tetragonal SnCo2Ti (P4/mmm, No. 123), (1 1 0) face, 4.3 Å thick film by PBEsol (remark: doubtful) -> density of states within about 0.2 eV of the Fermi level 0.785 states/eV per atom
CeAgPb (P63mc), (10-10) surface, 4.2 Å film by PBEsol -> density of states within about 0.2 eV of the Fermi level 3.811 states/eV per atom, spin polarisation near the Fermi level 70.29 %, largest spin moment on one atom 1.016 μB
orthorhombic NbCaO3, (1 0 0) face, 5.6 Å thick film by PBEsol -> density of states within about 0.2 eV of the Fermi level 0.442 states/eV per atom
tetragonal Y5SiSe4 (I4/m, No. 87), (1 0 0) face, 18.1 Å thick film by MS1 -> density of states within about 0.2 eV of the Fermi level 0.370 states/eV per atom
ZrMgSb, (100) film, approximately 11 Å thick, indexed in the unit cell of the ordered structure by vdW-DF3-opt2 -> density of states within about 0.2 eV of the Fermi level 0.491 states/eV per atom
Y3Ge2 (P4/mbm), (100) surface, 11.3 Å film by PBEsol -> density of states within about 0.2 eV of the Fermi level 1.008 states/eV per atom
tetragonal MoW4Nb3 (P4mm, No. 99), (1 1 0) face, 9.0 Å thick film by PBEsol -> density of states within about 0.2 eV of the Fermi level 0.818 states/eV per atom
tetragonal Al3V5 (I4/mmm, No. 139), (1 0 0) face, 7.3 Å thick film by PBEsol -> density of states within about 0.2 eV of the Fermi level 0.913 states/eV per atom